- tetragonal Ag₂LuGaSe₄ in I-4: HSE06 theoretical smallest direct gap 2.238 eV
- wurtzite AlN in P6₃mc: PBE0 theoretical smallest direct gap 6.340 eV [observed: band gap = 6.2 eV (2H, direct)]
- orthorhombic HfTa₂NbC₄ in Pmm2: r2SCAN-L E_form -0.81 eV atom⁻¹
- Sr3Al2As3P in C2: r2SCAN D_calc 3.995 g cm⁻³, average nearest-neighbor distance ⟨dNN⟩ 2.646 Å, a 13.49 Å, cell length b 10.40 Å, c-axis lattice parameter 6.787 Å, conventional unit cell angle β 90.95 degrees
- monoclinic LiHSe in Cc, -0.8% axial strain in the [001] direction: PBEsol atomic volume 17.4 Å3/atom
- orthorhombic MgSiN2 in Pna21, +2.4% uniaxial strain along [100], other dimensions held: HSE06 theoretical band-gap energy 5.27 eV [observed: unstrained MgSiN2 (Pna21): band gap = 5.6 eV (X-ray emission and absorption)]
- cubic VPd₃ in Pm-3m, (111) in-plane biaxial strain of +1.6%: PBEsol (remark: not the ground state) magnetization M 0.30 μ_B/atom
- tetragonal Nb₂RhNiCu₂Al₂ in P-4m2: PET-OMat-S (machine-learned potential) atomic volume 14.3 Å3/atom
- tetragonal La₂O₂BrI in P4mm: HISS+SOC theoretical band-gap energy 4.97 eV
- Hf5Si in R32, on the lattice of Ti5Si: r2SCAN average nearest-neighbor distance ⟨dNN⟩ 2.735 Å, mean first-shell distance at the Hf site 2.811 Å
- tetragonal V₃S₂ in I4/mmm: HSE06+D3(BJ) lowest zone-center optical phonon frequency (negative if imaginary) 118.9 cm⁻¹
- Y2SeS2 in C2/c: r2SCAN static dielectric constant 15.1
- RbIrF6 in R-3m: SevenNet-0 (machine-learned potential) lowest zone-center optical phonon frequency (negative if imaginary) -39.28 cm⁻¹
- orthorhombic YRuCu in Imma, (001) in-plane biaxial strain of +2%: HSE06 atomic volume 17.4 Å3/atom
- cubic HfTa₃CN₃ in Pm-3m: BEEF-vdW atomic volume 11.1 Å3/atom
- monoclinic MgZn₂CdTeSSe₂ in Pm: PBEsol (remark: doubtful) mean electronic dielectric constant ε∞ 6.952, isotropically averaged refractive index n(λ → ∞) 2.637